[SevenNet-0 (machine-learned potential)] NiCuAl2(110) in P4/mmm, 8.2 Å thick: surface energy per unit area = 0.97 J m⁻²
[PET-OMAD-S (machine-learned potential)] Cd3STe2(11-20) in P3m1, 4.4 Å thick: surface energy per unit area = 0.21 J m⁻²
[mBEEF] Li6AsSb(11-20) in P-6m2, 4.5 Å thick (remark: doubtful: it includes the strain energy of another functional's geometry): surface energy per unit area = 0.47 J m⁻²
[PET-MAD-S 1.6 (machine-learned potential)] Pb3SnS4 in P21/m, (010) surface, 4.1 Å film: surface energy per unit area = 0.19 J m⁻²
[PBEsol] SrRuNiSi2(100) in I-4m2, 4.0 Å thick: surface energy per unit area = 1.65 J m⁻²
[PBEsol] Sc4PtNi3(11-20) in R-3m, 4.5 Å thick: surface energy per unit area = 1.37 J m⁻²
[PBEsol] MgHgSe2(010) in Cm, 6.4 Å thick: surface energy per unit area = 0.36 J m⁻²
[HSE06] MnSi2(001) in I4/mmm, 7.3 Å thick (remark: doubtful: it includes the strain energy of another functional's geometry): surface energy per unit area = 1.67 J m⁻²
[r2SCAN] In5GaP6(100) in C2, 18.5 Å thick: surface energy per unit area = 0.73 J m⁻²
[MACE-MPA-0 (machine-learned potential)] Ti2CrCN2(001) in Immm, 13.3 Å thick: surface energy per unit area = 2.64 J m⁻²
[r²SCAN+SOC] RuPtZnAl(110) in F-43m, 8.5 Å thick: surface energy per unit area = 2.10 J m⁻²
[MACE-MPA-0 (machine-learned potential)] BaVS3 in Cmc21, (110) surface, 17.2 Å film: surface energy per unit area = 0.27 J m⁻²
[r2SCAN] Ir3Co4Pt(110) in P4mm, 5.6 Å thick: surface energy per unit area = 2.56 J m⁻²
[SCAN] MgCN2(11-20) in R-3m, 6.5 Å thick (remark: doubtful: it includes the strain energy of another functional's geometry): surface energy per unit area = 0.77 J m⁻²
[r²SCAN+SOC] CuAuSn(100) in I4/mmm, 8.2 Å thick: surface energy per unit area = 0.89 J m⁻²
[MACE-MPA-0 (machine-learned potential)] LaRhNiAl2(100) in P4/nmm, 8.5 Å thick: surface energy per unit area = 1.20 J m⁻²
[r²SCAN+rVV10] RuPt2Ni2Al5(110) in P4mm, 4.2 Å thick: surface energy per unit area = 1.93 J m⁻²
[r2SCAN] Sn2STe(010) in Pmc2_1, 13.8 Å thick (remark: doubtful: the cells may differ in a second way, such as a distortion that only some of them made, so their differences needn't come from the stated change): surface energy per unit area = 0.26 J m⁻²
[LDA] LaCuAuGe2 in I-4m2, (100) surface, 10.7 Å film (remark: doubtful: it includes the strain energy of another functional's geometry): surface energy per unit area = 1.41 J m⁻²
[r²SCAN+D3(BJ)-ATM+SOC] ScHf4N4(001) in I4/m, 9.0 Å thick (remark: doubtful: it includes the strain energy of another functional's geometry): surface energy per unit area = 1.87 J m⁻²
[MS-B86bl] HfZrCSi(110) in P4/mmm, 5.0 Å thick (remark: doubtful: it includes the strain energy of another functional's geometry): surface energy per unit area = 0.93 J m⁻²
[r2SCAN] Ru2CoNi2Al5(110) in P4mm, 6.2 Å thick: surface energy per unit area = 2.15 J m⁻²
[HSE06] Pd8In(110) in I4/mmm, 5.9 Å thick (remark: doubtful: it includes the strain energy of another functional's geometry): surface energy per unit area = 1.44 J m⁻²
[WC] Rb2PdCl3I(110) in Amm2, 4.1 Å thick (remark: doubtful: it includes the strain energy of another functional's geometry): surface energy per unit area = 0.11 J m⁻²
[HSE06] AlB2-type YB2 in P6/mmm, (10-11) surface, 15.9 Å film (remark: doubtful: it includes the strain energy of another functional's geometry): surface energy per unit area = 1.86 J m⁻²
[r²SCAN+SOC] GeSi6C(11-20) in R3m, 5.5 Å thick: surface energy per unit area = 1.27 J m⁻²
[vdW-DF2] Pb2Sn4S3Se3 in P2/m, (110) surface, 10.8 Å film (remark: doubtful: it includes the strain energy of another functional's geometry): surface energy per unit area = 0.32 J m⁻²
[SevenNet-0 (machine-learned potential)] K2IrBr6 in C2/m, (001) surface, 17.8 Å film: surface energy per unit area = 0.05 J m⁻²
[r2SCAN] Ti3Pd2 in P4/mmm, (110) surface, 8.0 Å film (remark: doubtful): surface energy per unit area = 1.84 J m⁻²
[PET-OMat-S (machine-learned potential)] NdTlSe2(11-20) in R-3m, 4.2 Å thick (remark: not the ground state): surface energy per unit area = 0.37 J m⁻²
[r2SCAN] KLuO2 in P63/mmc, (11-20) surface, 8.4 Å film: surface energy per unit area = 1.24 J m⁻²
[PET-OMat-S (machine-learned potential)] Ir(10-11) in R-3m, 11.7 Å thick: surface energy per unit area = 2.30 J m⁻²